DFT results

* process e⁻ + CHF2CF2CH2F → CHF2CF2CH2⁻ + F (DEA, gas phase, product anion as loosely associated fragments), parent molecule: 1,1,2,2,3-pentafluoropropane: PBE0-D3(BJ)//ωB97X-D3(BJ) (remark: not checked against measurements) thermodynamic threshold (T = 0 K) 2.61 eV
* gas-phase dissociative electron attachment e⁻ + BMe2(NMe2) → BMe(NMe2) + CH3⁻: ωB97M-V//ωB97X-D3(BJ) (remark: not checked against measurements) thermodynamic threshold (T = 0 K) 4.36 eV
* gas-phase negative ion formation via e⁻ + SbF5 → SbF4 + F⁻: r²SCAN-D4//ωB97X-D3(BJ) (remark: not checked against measurements) thermodynamic threshold (T = 0 K) 0.86 eV
* gas-phase electron–BrF5 collision process yielding the BrF4⁺ fragment ion, a neutral F atom and 2 free electrons: r²SCAN-D4//ωB97X-D3(BJ) (remark: not checked against measurements) thermodynamic threshold (T = 0 K) 13.36 eV
* the gas-phase dissociative electron attachment e⁻ + GeCl(OH) → GeCl + OH⁻: r²SCAN-D4//ωB97X-D3(BJ) (remark: not checked against measurements) thermodynamic threshold (T = 0 K) 2.77 eV
* the gas-phase dissociative ionization e⁻ + TiFCl2 → TiFCl + Cl⁺ + 2 e⁻: PBE0-D3(BJ)//ωB97X-D3(BJ) (remark: not checked against measurements) thermodynamic threshold (T = 0 K) 17.62 eV
* the gas-phase dissociative ionization e⁻ + Ge(vinyl)2 → Ge(vinyl) + C2H3⁺ + 2 e⁻: B2GP-PLYP-D3(BJ)//ωB97X-D3(BJ) (remark: not checked against measurements) thermodynamic threshold (T = 0 K) 11.85 eV
* electron-attachment-induced fragmentation of vapor-phase CClI3 into CI3⁻ and neutral Cl: B2GP-PLYP-D3(BJ)//ωB97X-D3(BJ) (remark: not checked against measurements) thermodynamic threshold (T = 0 K) 0.39 eV
* the gas-phase ion-pair formation e⁻ + TaF4(NHtBu) → TaF3(NHtBu)⁺ + F⁻ + e⁻: r²SCAN-D4//ωB97X-D3(BJ) (remark: not checked against measurements) thermodynamic threshold (T = 0 K) 9.08 eV
* gas-phase ion-pair formation e⁻ + MoCpCl2 → MoCl2⁻ + Cp⁺ + e⁻: ωB97M-V//ωB97X-D3(BJ) (remark: not checked against measurements) thermodynamic threshold (T = 0 K) 9.76 eV
* electron-induced dipolar dissociation of gaseous AuCl3 into Cl⁻ and AuCl2⁺: r²SCAN-D4//ωB97X-D3(BJ) (remark: not checked against measurements; a ground state's spin is unsure) thermodynamic threshold (T = 0 K) 8.20 eV
* electron-attachment-induced fragmentation of vapor-phase ClF3 into ClF2⁻ and neutral F: PBE0-D3(BJ)//ωB97X-D3(BJ) (remark: not checked against measurements) thermodynamic threshold (T = 0 K) -2.60 eV